At the G0W0@ωB97X-D3(BJ)//ωB97X-D3(BJ) level, gaseous Rh(NH2)(OAc)2 (name: bis(acetato)(amido)rhodium) (remark: not checked against measurements) shows a vertical ionization energy from occupied level 7 (counted from the HOMO, degenerate levels as one) of 12.3 eV, a vertical ionization energy from occupied level 8 (counted from the HOMO, degenerate levels as one) of 13.9 eV, a vertical ionization energy from occupied level 9 (counted from the HOMO, degenerate levels as one) of 14.5 eV, a vertical ionization energy from occupied level 10 (counted from the HOMO, degenerate levels as one) of 14.8 eV, a vertical ionization energy from occupied level 11 (counted from the HOMO, degenerate levels as one) of 15.8 eV and a vertical ionization energy from occupied level 12 (counted from the HOMO, degenerate levels as one) of 16.0 eV. At the G0W0@ωB97X-D3(BJ)//ωB97X-D3(BJ) level, gaseous SeMe(NiPr2) (name: (diisopropylamido)(methyl)selenium) shows a vertical ionization energy from occupied level 7 (counted from the HOMO, degenerate levels as one) of 12.6 eV, a vertical ionization energy from occupied level 8 (counted from the HOMO, degenerate levels as one) of 12.7 eV, a vertical ionization energy from occupied level 9 (counted from the HOMO, degenerate levels as one) of 13.5 eV, a vertical ionization energy from occupied level 10 (counted from the HOMO, degenerate levels as one) of 13.8 eV, a vertical ionization energy from occupied level 11 (counted from the HOMO, degenerate levels as one) of 14.4 eV and a vertical ionization energy from occupied level 12 (counted from the HOMO, degenerate levels as one) of 14.9 eV. According to G0W0@ωB97X-D3(BJ)//ωB97X-D3(BJ), gaseous Ta(NtBu)(NEtMe) (name: (tert-butylimido)(ethylmethylamido)tantalum) (remark: not checked against measurements) has a vertical ionization energy from occupied level 7 (counted from the HOMO, degenerate levels as one) of 12.8 eV, a vertical ionization energy from occupied level 8 (counted from the HOMO, degenerate levels as one) of 12.9 eV, a vertical ionization energy from occupied level 9 (counted from the HOMO, degenerate levels as one) of 13.3 eV, a vertical ionization energy from occupied level 10 (counted from the HOMO, degenerate levels as one) of 13.7 eV, a vertical ionization energy from occupied level 11 (counted from the HOMO, degenerate levels as one) of 14.3 eV and a vertical ionization energy from occupied level 12 (counted from the HOMO, degenerate levels as one) of 15.0 eV. At the G0W0@ωB97X-D3(BJ)//ωB97X-D3(BJ) level, gaseous RhFCl2 (name: dichlorofluororhodium) (remark: not checked against measurements) shows a vertical ionization energy from occupied level 7 (counted from the HOMO, degenerate levels as one) of 11.7 eV, a vertical ionization energy from occupied level 8 (counted from the HOMO, degenerate levels as one) of 12.2 eV, a vertical ionization energy from occupied level 9 (counted from the HOMO, degenerate levels as one) of 12.7 eV, a vertical ionization energy from occupied level 10 (counted from the HOMO, degenerate levels as one) of 13.1 eV, a vertical ionization energy from occupied level 11 (counted from the HOMO, degenerate levels as one) of 13.2 eV and a vertical ionization energy from occupied level 12 (counted from the HOMO, degenerate levels as one) of 13.7 eV. At the G0W0@ωB97X-D3(BJ)//ωB97X-D3(BJ) level, gaseous YCl3(NHMe2) (name: trichloro(dimethylamine)yttrium) (remark: not checked against measurements) shows a vertical ionization energy from occupied level 7 (counted from the HOMO, degenerate levels as one) of 15.5 eV, a vertical ionization energy from occupied level 8 (counted from the HOMO, degenerate levels as one) of 16.8 eV, a vertical ionization energy from occupied level 9 (counted from the HOMO, degenerate levels as one) of 17.3 eV, a vertical ionization energy from occupied level 10 (counted from the HOMO, degenerate levels as one) of 18.5 eV, a vertical ionization energy from occupied level 11 (counted from the HOMO, degenerate levels as one) of 22.6 eV and a vertical ionization energy from occupied level 12 (counted from the HOMO, degenerate levels as one) of 23.5 eV. According to G0W0@ωB97X-D3(BJ)//ωB97X-D3(BJ), gaseous Co(NH2)(iPr-amd) (name: amido(N,N'-diisopropylacetamidinato)cobalt) (remark: not checked against measurements) has a vertical ionization energy from occupied level 7 (counted from the HOMO, degenerate levels as one) of 10.0 eV, a vertical ionization energy from occupied level 8 (counted from the HOMO, degenerate levels as one) of 10.2 eV, a vertical ionization energy from occupied level 9 (counted from the HOMO, degenerate levels as one) of 10.7 eV, a vertical ionization energy from occupied level 10 (counted from the HOMO, degenerate levels as one) of 11.0 eV, a vertical ionization energy from occupied level 11 (counted from the HOMO, degenerate levels as one) of 11.2 eV and a vertical ionization energy from occupied level 12 (counted from the HOMO, degenerate levels as one) of 11.6 eV. According to G0W0@ωB97X-D3(BJ)//ωB97X-D3(BJ), gaseous BH(OMe)2 (name: dimethoxyborane) has a vertical ionization energy from occupied level 7 (counted from the HOMO, degenerate levels as one) of 15.7 eV, a vertical ionization energy from occupied level 8 (counted from the HOMO, degenerate levels as one) of 16.2 eV, a vertical ionization energy from occupied level 9 (counted from the HOMO, degenerate levels as one) of 16.6 eV, a vertical ionization energy from occupied level 10 (counted from the HOMO, degenerate levels as one) of 17.0 eV and a vertical ionization energy from occupied level 11 (counted from the HOMO, degenerate levels as one) of 18.2 eV. At the G0W0@ωB97X-D3(BJ)//ωB97X-D3(BJ) level, gaseous Mo(CO)2(N2) (name: dicarbonyl(dinitrogen)molybdenum) (remark: not checked against measurements) shows a vertical ionization energy from occupied level 7 (counted from the HOMO, degenerate levels as one) of 15.2 eV, a vertical ionization energy from occupied level 8 (counted from the HOMO, degenerate levels as one) of 15.9 eV, a vertical ionization energy from occupied level 9 (counted from the HOMO, degenerate levels as one) of 17.7 eV, a vertical ionization energy from occupied level 10 (counted from the HOMO, degenerate levels as one) of 19.4 eV, a vertical ionization energy from occupied level 11 (counted from the HOMO, degenerate levels as one) of 33.1 eV and a vertical ionization energy from occupied level 12 (counted from the HOMO, degenerate levels as one) of 33.8 eV. At the G0W0@ωB97X-D3(BJ)//ωB97X-D3(BJ) level, gaseous SeO2Cl2 (name: dichlorodioxoselenium) shows a vertical ionization energy from occupied level 7 (counted from the HOMO, degenerate levels as one) of 14.0 eV, a vertical ionization energy from occupied level 8 (counted from the HOMO, degenerate levels as one) of 16.2 eV, a vertical ionization energy from occupied level 9 (counted from the HOMO, degenerate levels as one) of 16.9 eV and a vertical ionization energy from occupied level 10 (counted from the HOMO, degenerate levels as one) of 17.4 eV. At the G0W0@ωB97X-D3(BJ)//ωB97X-D3(BJ) level, gaseous NbF2 (name: niobium difluoride) (remark: not checked against measurements) shows a vertical ionization energy from occupied level 7 (counted from the HOMO, degenerate levels as one) of 36.0 eV. According to G0W0@ωB97X-D3(BJ)//ωB97X-D3(BJ), gaseous Sc(NH2)(OiPr)2 (name: amidodiisopropoxoscandium) (remark: not checked against measurements) has a vertical ionization energy from occupied level 7 (counted from the HOMO, degenerate levels as one) of 13.8 eV, a vertical ionization energy from occupied level 8 (counted from the HOMO, degenerate levels as one) of 14.6 eV, a vertical ionization energy from occupied level 9 (counted from the HOMO, degenerate levels as one) of 15.2 eV, a vertical ionization energy from occupied level 10 (counted from the HOMO, degenerate levels as one) of 15.3 eV, a vertical ionization energy from occupied level 11 (counted from the HOMO, degenerate levels as one) of 16.0 eV and a vertical ionization energy from occupied level 12 (counted from the HOMO, degenerate levels as one) of 19.0 eV. At the G0W0@ωB97X-D3(BJ)//ωB97X-D3(BJ) level, gaseous ReO(NH2) (name: amidooxorhenium) (remark: not checked against measurements) shows a vertical ionization energy from occupied level 7 (counted from the HOMO, degenerate levels as one) of 12.5 eV, a vertical ionization energy from occupied level 8 (counted from the HOMO, degenerate levels as one) of 13.1 eV, a vertical ionization energy from occupied level 9 (counted from the HOMO, degenerate levels as one) of 13.4 eV, a vertical ionization energy from occupied level 10 (counted from the HOMO, degenerate levels as one) of 13.6 eV, a vertical ionization energy from occupied level 11 (counted from the HOMO, degenerate levels as one) of 15.7 eV and a vertical ionization energy from occupied level 12 (counted from the HOMO, degenerate levels as one) of 17.8 eV.